Calculated properties

r2SCAN meta-GGA gives ZrTi2Co6P6 [Fmmm] a mean density of states in a window of roughly ±0.4 eV centred on E$_{F}$ of 0.437 states/eV per atom, a spin polarization around the Fermi energy of 1.60 %, a max. atomic spin moment m$_{s}$ of 0.645 Bohr magnetons and an E$_{mix}$ (ref. ZrCo$_{2}$P$_{2}$ and TiCo$_{2}$P$_{2}$, both I4/mmm) of 4.244 meV atom⁻¹.
DFT (PBEsol) gives F$_{O}$ in tetragonal Cu6 O8 Zn1 [I4/mmm, no. 139] (substituted fraction x = 1/16) a mean density of states in a window of roughly ±0.4 eV centred on E$_{F}$ of 0.479 states/eV per atom.